## MoF₆* + H* → MoF₅* + HF* on Mo(110) (10.7 H/nm² precoverage), 1.12 nm² cell
harmonic transition-state theory on r2SCAN+rVV10//rev-vdW-DF2 results
remark: the same calculation in rev-vdW-DF2 missed its lab check on clean surfaces' barriers; a bond is so stretched that an adsorbate may be little more than its pieces; an adsorbed state may be short-lived; a ligand has nearly left the adsorbed molecule; may be too fast, as any rise to the separated fragments isn't counted
common logarithm of the rate constant of the forward reaction in s⁻¹ per site, at 200 °C and unit coverages: -0.9
common logarithm of the rate constant of the forward reaction in s⁻¹ per site, at 300 °C and unit coverages: 1.4
common logarithm of the rate constant of the forward reaction in s⁻¹ per site, at 400 °C and unit coverages: 3.1

## dissociation of adsorbed CH₃CH₂CH₂CH₃ into adsorbed CH₃CH₂CH₂CH₂ and H on Rh(111)
harmonic transition-state theory on RPBE//rev-vdW-DF2 results
remark: the reactant is unbound in this method, so this means little
log10(k_f/s⁻¹) at 200 °C: 4.6
log10(k_f/s⁻¹) at 300 °C: 6.0
log10(k_f/s⁻¹) at 400 °C: 6.9

## NH₃* + O* → NH₂* + OH* on Ru(0001) (7.9 O/nm² precoverage), 1.02 nm² cell
harmonic transition-state theory on rev-vdW-DF2 results
remark: this method missed its lab check on clean surfaces' barriers; a lower minimum lies just before the saddle; no saddle was found on the path
common logarithm of the rate constant of the forward reaction in s⁻¹ per site, at 200 °C and unit coverages: 3.1
common logarithm of the rate constant of the forward reaction in s⁻¹ per site, at 300 °C and unit coverages: 5.2
common logarithm of the rate constant of the forward reaction in s⁻¹ per site, at 400 °C and unit coverages: 6.6

## reaction Ti(N(CH3)2)2Cl* → Ti(N(CH3)2)Cl* + N(CH3)2* on Si-terminated C49-TiSi2(021) (axes a < c < b)
harmonic transition-state theory on rev-vdW-DF2 results
remark: this method missed its lab check on barriers
log10(k_f/s⁻¹) at 200 °C: 12.1
log10(k_f/s⁻¹) at 300 °C: 12.2
log10(k_f/s⁻¹) at 400 °C: 12.4
log10 of the reverse rate coefficient in s⁻¹ per surface site at 300 °C, for unit coverages of the reacting species: 7.3

## dissociation of adsorbed CH₃C(CH₂)CH₃ into adsorbed CH₃C(CH₂)CH₂ and H on W(110)
harmonic transition-state theory on optB88-vdW//rev-vdW-DF2 results
remark: the same calculation in rev-vdW-DF2 missed its lab check on barriers
log10(k_f/s⁻¹) at 200 °C: 7.9
log10(k_f/s⁻¹) at 300 °C: 8.9
log10(k_f/s⁻¹) at 400 °C: 9.5
log10 of the reverse rate coefficient in s⁻¹ per surface site at 300 °C, for unit coverages of the reacting species: 1.6
log10 of the probability of reaction per surface impingement from the gas at 300 °C: 0.0

## COH* → OH* + C* on Ir(111)
harmonic transition-state theory on r2SCAN+rVV10//rev-vdW-DF2 results
remark: the same calculation in rev-vdW-DF2 missed its lab check on barriers
log10(k_f/s⁻¹) at 200 °C: -5.3
log10(k_f/s⁻¹) at 300 °C: -2.2
log10(k_f/s⁻¹) at 400 °C: 0.0
log10 of the reverse rate coefficient in s⁻¹ per surface site at 300 °C, for unit coverages of the reacting species: 4.2